Calculated properties

thiocyanogen [C2] by r2SCAN+D4 => cell volume per atom 19.4 Å^3/atom